Crystal & Space group & Case & Method & Result \\
\hline
Al$_2$InN$_3$ & Imm2, no. 44 & (001)-plane biaxial strain: +1.2% & PBEsol & total energy per atom referenced to zero strain 2.266 meV/atom; mean in-plane stress σ$_∥$ (positive = tensile) 2.579 GPa \\
GaIn$_2$Te$_3$ & P$\bar{3}$m1, no. 164 & (0001)-plane biaxial strain: -2% & PET-MAD-S 1.6 (machine-learned potential) & total energy per atom referenced to zero strain 4.571 meV/atom; mean in-plane stress σ$_∥$ (positive = tensile) -1.323 GPa \\
FeSi & Pm-3m & +2% biaxial strain in the (110) plane, other dimensions held & CHGNet 0.3.0 (machine-learned potential) & total energy per atom referenced to zero strain 11.21 meV/atom; mean in-plane stress σ$_∥$ (positive = tensile) 7.835 GPa \\
Zn$_2$CdMgS$_4$ & R3m, no. 160 & -1.2% strain applied along the [11$\bar{2}$0] axis & r²SCAN & total energy per atom referenced to zero strain 0.687 meV/atom; uniaxial stress (+ tensile, − compressive) -0.849 GPa \\
LT-Mo$_2$ZrO$_8$ & - & +1% strain applied along the [010] axis & PET-OMAD-S (machine-learned potential) & total energy per atom referenced to zero strain 0.244 meV/atom; uniaxial stress (+ tensile, − compressive) 0.412 GPa \\
TiHfSi$_2$S$_8$ & I$\bar{4}$m2, no. 119 & -2.25% strain applied along the [100] axis & PET-MAD-S 1.6 (machine-learned potential) & total energy per atom referenced to zero strain 3.578 meV/atom; uniaxial stress (+ tensile, − compressive) -2.595 GPa \\
La$_2$SeF$_2$Cl$_2$ & R$\bar{3}$m, no. 166 & -1.2% strain applied along the [1$\bar{1}$00] axis & rVV10 & total energy per atom referenced to zero strain 0.977 meV/atom; uniaxial stress (+ tensile, − compressive) -1.145 GPa \\
ZnHg$_2$MgTe$_4$ & P3m1, no. 156 & +3.38% shear, axes [11$\bar{2}$0] and [0001] & r²SCAN & total energy per atom referenced to zero strain 1.478 meV/atom; shear stress τ 0.422 GPa \\
KB$_3$S$_5$ & P1, no. 1 & -1.2% strain applied along the [010] axis & r2SCAN+D3(BJ) & total energy per atom referenced to zero strain 1.702 meV/atom; uniaxial stress (+ tensile, − compressive) -1.965 GPa \\
TaLaCa$_2$O$_6$ & C2/m, no. 12 & +2.25% shear, axes [100] and [010] & r2SCAN+D3(BJ)+SOC & total energy per atom referenced to zero strain 0.376 meV/atom; shear stress τ 0.379 GPa \\
LiO & P$\bar{6}$2m, no. 189 & +2% strain applied along the [1$\bar{1}$00] axis & r²SCAN & total energy per atom referenced to zero strain 1.388 meV/atom; uniaxial stress (+ tensile, − compressive) 3.466 GPa \\
L12-ordered NiPt$_3$ & - & +2.25% shear, axes [110] and [001] & MACE-MPA-0 (machine-learned potential) & total energy per atom referenced to zero strain 2.195 meV/atom; shear stress τ 2.138 GPa \\